DFT results

HSE06 on r2SCAN geometries run on heavily Sn-doped Si3Ge (P-4m2) with 2.08% substitution on the Si sublattice (7.5×10²⁰ cm⁻³), ordered alloy, periodic array of neutral dopants, site beside 2 Si and 2 Ge, at the undoped r2SCAN lattice, site symmetry mm2, no spin-orbit coupling (remark: this method missed its lab check; another form is close in energy, and other methods may prefer it) finished: computed doping-induced band gap change between the host-like band edges = -0.029 eV
LAK on r2SCAN geometries run on heavily bismuth-doped Si3Ge (P-4m2) with 4.17% silicon-site substitution (1.5×10²¹ cm⁻³), ordered alloy, periodic array of neutral dopants, site beside 2 Si and 2 Ge, at the undoped r2SCAN lattice, site symmetry mm2, no spin-orbit coupling (remark: the same calculation in HSE06 missed its lab check; another form is close in energy, and other methods may prefer it) finished: computed doping-induced band gap change between the host-like band edges = -0.039 eV
LAK on r2SCAN geometries run on 4H-SiC (P63mc) doped with 7.6×10²⁰ cm⁻³ Ga (1.56% of the Si sublattice), neutral dopants periodically arranged on hexagonal sites (4 C neighbors, symmetry 3m), undoped lattice constants from r2SCAN, SOC omitted (remark: the same calculation in HSE06 missed its lab check; another form is close in energy, and other methods may prefer it) finished: computed doping-induced band gap change between the host-like band edges = -0.052 eV
LAK on r2SCAN geometries run on 3C-SiC (F-43m) with As on 3.7% of the C sites (1.8×10²¹ cm⁻³), periodic array of neutral dopants, at the undoped r2SCAN lattice, no spin-orbit coupling (remark: the same calculation in HSE06 missed its lab check) finished: computed doping-induced band gap change between the host-like band edges = -0.342 eV
LAK on r2SCAN geometries run on P-site-doped InP (F-43m) with 6.1×10²⁰ C atoms per cm³ (3.12% of that sublattice), periodic doping, neutral charge state, lattice vectors held at pristine r2SCAN+rVV10 values, SOC off (remark: the same calculation in HSE06 missed its lab check) finished: computed doping-induced band gap change between the host-like band edges = -0.132 eV
TASK on r2SCAN geometries run on 0.463 at.% N-substituted Ge (Fd-3m, impurity density 2.0×10²⁰ cm⁻³), periodically repeated neutral dopants, lattice constants fixed at the undoped r2SCAN values, no SOC, L-point conduction band edge (remark: not checked against measurements; the band edge that is followed isn't the host's outermost in this method) finished: computed doping-induced band gap change between the host-like band edges = 0.044 eV
LAK on r2SCAN geometries run on R3m InGaZnO4 with Hf substituted for 6.25% of the Ga atoms (7.7×10²⁰ cm⁻³), periodically doped crystal, Ga and Zn segregated by layer, neutral dopants, cell held at the pristine r2SCAN size and shape, no spin-orbit interaction (remark: the same calculation in HSE06 missed its lab check) finished: computed doping-induced band gap change between the host-like band edges = 0.054 eV
LAK on r2SCAN geometries run on heavily B-doped Si3Ge (P-4m2) with 3.12% substitution on the Ge sublattice (3.8×10²⁰ cm⁻³), long-range-ordered alloy, regularly spaced neutral dopants, constrained to the pristine r2SCAN cell, no SO coupling (remark: the same calculation in HSE06 missed its lab check) finished: computed doping-induced band gap change between the host-like band edges = 0.003 eV
r²SCAN run on Ge-site-doped SiGe (F-43m) with 7.3×10²⁰ C atoms per cm³ (3.12% of that sublattice), long-range-ordered alloy, regularly spaced neutral dopants, constrained to the pristine r2SCAN cell, no SO coupling (remark: the same calculation in HSE06 missed its lab check; other states lie between the host-like edges) finished: computed doping-induced band gap change between the host-like band edges = -0.027 eV
HSE06 on r2SCAN geometries run on 1.85 at.% N-substituted Si (Fd-3m, impurity density 9.2×10²⁰ cm⁻³), without spin-orbit coupling, r2SCAN cell size and shape kept as before doping, periodically spaced neutral dopants, local point group 3m (remark: not checked against measurements; another form is close in energy, and other methods may prefer it; other states lie between the host-like edges) finished: computed doping-induced band gap change between the host-like band edges = 0.035 eV, computed doped-supercell band gap (filled to empty bands, sampled k-points) = 0.225 eV
HSE06 on r2SCAN geometries run on SnO2 (P42/mnm) with a substitutional antimony concentration of 1.7×10²¹ cm⁻³ (6.25% of the tin positions), periodically repeated neutral dopants, lattice constants fixed at the undoped r2SCAN values, no SOC (remark: this method missed its lab check) finished: computed doping-induced band gap change between the host-like band edges = -0.344 eV
r²SCAN run on P-site-doped InP (F-43m) with 3.1×10²⁰ Bi atoms per cm³ (1.56% of that sublattice), periodic doping, neutral charge state, lattice vectors held at pristine r2SCAN+rVV10 values, SOC off (remark: the same calculation in HSE06 missed its lab check) finished: computed doping-induced band gap change between the host-like band edges = -0.070 eV
LAK on r2SCAN geometries run on cubic SiC (3C, F-43m) with 6.25% of the silicon atoms replaced by arsenic (3.0×10²¹ cm⁻³), periodically repeated neutral dopants, lattice constants fixed at the undoped r2SCAN values, no SOC (remark: the same calculation in HSE06 missed its lab check) finished: computed doping-induced band gap change between the host-like band edges = -0.063 eV
r²SCAN run on As-site-doped InAs (F-43m) with 5.6×10²⁰ Si atoms per cm³ (3.12% of that sublattice), periodic doping, neutral charge state, lattice vectors held at pristine r2SCAN+rVV10 values, SOC off (remark: the same calculation in HSE06 missed its lab check) finished: computed doping-induced band gap change between the host-like band edges = 0.008 eV
LAK on r2SCAN geometries run on P-doped 3C-SiC (F-43m, 4.5×10²⁰ cm⁻³, 0.926% of Si sites substituted), periodically repeated neutral dopants, lattice constants fixed at the undoped r2SCAN values, no SOC (remark: the same calculation in HSE06 missed its lab check) finished: computed doping-induced band gap change between the host-like band edges = -0.023 eV
TASK on r2SCAN geometries run on In2O3 (Ia-3) with Ge on 3.12% of the In sites (9.5×10²⁰ cm⁻³), periodic array of neutral dopants, site beside 6 O, at the undoped r2SCAN lattice, site symmetry -3, no spin-orbit coupling (remark: the same calculation in HSE06 missed its lab check; another form is close in energy, and other methods may prefer it) finished: computed doping-induced band gap change between the host-like band edges = -0.141 eV
LAK on r2SCAN geometries run on In2O3 (Ia-3) with Ga on 1.56% of the In sites (4.8×10²⁰ cm⁻³), periodic array of neutral dopants, site beside 6 O, at the undoped r2SCAN lattice, site symmetry -3, no spin-orbit coupling (remark: the same calculation in HSE06 missed its lab check; another form is close in energy, and other methods may prefer it) finished: computed doping-induced band gap change between the host-like band edges = -0.016 eV
TASK on r2SCAN geometries run on 3C-SiC (F-43m) with As on 3.12% of the Si sites (1.5×10²¹ cm⁻³), periodic array of neutral dopants, at the undoped r2SCAN lattice, no spin-orbit coupling (remark: the same calculation in HSE06 missed its lab check) finished: computed doping-induced band gap change between the host-like band edges = -0.033 eV
LAK on r2SCAN geometries run on 4H-SiC (P63mc) doped with 3.8×10²⁰ cm⁻³ As (0.781% of the C sublattice), neutral dopants periodically arranged on hexagonal sites (4 Si neighbors, symmetry 3m), undoped lattice constants from r2SCAN, SOC omitted (remark: the same calculation in HSE06 missed its lab check; another form is close in energy, and other methods may prefer it) finished: computed doping-induced band gap change between the host-like band edges = -0.080 eV
r²SCAN run on As-site-doped GaAs (F-43m) with 3.4×10²⁰ Ge atoms per cm³ (1.56% of that sublattice), periodically repeated neutral dopants, lattice constants fixed at the undoped r2SCAN values, no SOC (remark: the same calculation in HSE06 missed its lab check) finished: computed doping-induced band gap change between the host-like band edges = -0.041 eV
HSE06 on r2SCAN geometries run on 3C-SiC (F-43m) with Te on 1.56% of the Si sites (7.6×10²⁰ cm⁻³), periodic array of neutral dopants, at the undoped r2SCAN lattice, no spin-orbit coupling (remark: this method missed its lab check) finished: computed doping-induced band gap change between the host-like band edges = -0.119 eV
TASK on r2SCAN geometries run on heavily H-doped ZnO (P6₃mc) at a doping level of 8.8×10²⁰ cm⁻³ (2.08% of O replaced), without spin-orbit coupling, r2SCAN cell size and shape kept as before doping, periodically spaced neutral dopants, local point group 3m (remark: the same calculation in HSE06 missed its lab check; another form is close in energy, and other methods may prefer it) finished: computed doping-induced band gap change between the host-like band edges = 0.122 eV
TASK on r2SCAN geometries run on SiGe (F-43m) with Al on 6.25% of the Si sites (1.5×10²¹ cm⁻³), ordered alloy, periodic array of neutral dopants, at the undoped r2SCAN lattice, no spin-orbit coupling (remark: the same calculation in HSE06 missed its lab check) finished: computed doping-induced band gap change between the host-like band edges = -0.071 eV
LAK on r2SCAN geometries run on heavily Se-doped GaN (P6₃mc) at a doping level of 6.1×10²⁰ cm⁻³ (1.39% of N replaced), periodically repeated neutral dopants, lattice constants fixed at the undoped r2SCAN values, no SOC (remark: the same calculation in HSE06 missed its lab check) finished: computed doping-induced band gap change between the host-like band edges = -0.004 eV